Calculated properties

formula	system	functional	remark	relative energy of La at this site vs. the film center (negative if more stable here) [eV per La]
M-phase (P21/c) Hf0.5Zr0.5O2 (111) film with 6 layers of metal ions and vacuum on both sides	Hf and Zr in alternate planes, bare, doped with 1 La for Hf and 1 interstitial H per 49 Å² cell, dopants in the second cation layer	LDA on r2SCAN+rVV10 geometries	the same calculation in r2SCAN+rVV10 missed its lab check	-0.884